Task: estimate the r2SCAN+rVV10 result for PdTaY2S6 (space group P2_1/c).
Answer: ρ 5.57 g/cc, E_hull (compound itself excluded from the hull) 101 meV per atom, atomization energy per atom 5.57 eV per atom and total density of states (TDOS) at EF 0.38 per eV per atom